trigonal SnO₂ [P3₂21, no. 154]
functional: DFT-LDA
remark: doubtful: it includes the strain energy of another functional's geometry
ΔE (vs. C2221 phase): -132.0 meV per atom

β-quartz SiO₂
functional: GGA-PBE
ΔE (vs. C2221 phase): 9.51 meV per atom